According to DFT-HSE06, a 2D form of ZrSnS₄ (space group P2/m, monoclinic) (2-layer stack) has a CBM depth below vacuum of 6.24 eV.
According to PBE+D3(BJ), a 2D form of 3R-MoSSe (3-layer stack) (remark: doubtful) has a CBM depth below vacuum of 3.60 eV.
According to DFT-PBE, the (0001) face of ordered Si₀.₅Ge₀.₅ (space group P-6m2, hexagonal) (slab thickness 19.4 Å, H-passivated) has a CBM depth below vacuum of 3.72 eV.
According to PBE+D3(BJ), a 2D form of ordered W₀.₅Mo₀.₅S₂ (space group Pmma, orthorhombic) (4-layer stack) has a CBM depth below vacuum of 4.30 eV.
In experiments on SiO2 (phase not stated), the electron affinity is 0.9 eV. According to optB88-vdW, the (110) face of silica (space group I-4, tetragonal) (6.3 Å thin film) has a CBM depth below vacuum of 4.83 eV.
According to HSE06@PBE, a slab cut parallel to the (100) plane of hafnia (approximately 10 Å thick, with S on the outermost O sites) has a CBM depth below vacuum of 4.59 eV.
According to WC, the (100) surface of SrPbHf2O6 (space group I-42m) (11.4 Å film) has a CBM depth below vacuum of 2.63 eV.
At the HSE06@PBE level, a sheet of AsPTe3 (space group C2/m) (3 layers) shows a CBM depth below vacuum of 4.02 eV.
At the DFT (LDA) level, a 2D form of WSeTe (space group P-3m1, trigonal) (4-layer stack) shows a CBM depth below vacuum of 3.72 eV.
At the HSE06@PBE level, a 2D form of 1T-hafnium diselenide (2-layer stack) shows a CBM depth below vacuum of 4.63 eV.
At the PBE+D4 level, a 2D form of In₃GaSe₃S (space group Pm, monoclinic) (3-layer stack) (remark: doubtful) shows a CBM depth below vacuum of 4.34 eV.
At the DFT-PBEsol level, the (11-20) face of N-phase sodium niobate (11.0 Å thin film) shows a CBM depth below vacuum of 3.99 eV.